r²SCAN+rVV10 gives C14H16CdN2O6 (space group P21/c) an electron mass within layers of 14 m_e, an electron density of states mass of 15 m_e, an effective density of conduction states at 300 K of 1.4e+21 per cm³, a distance to the next conduction band of 0.00 eV, a hole mass of 4.3 m_e and a hole mass within layers of 3.3 m_e.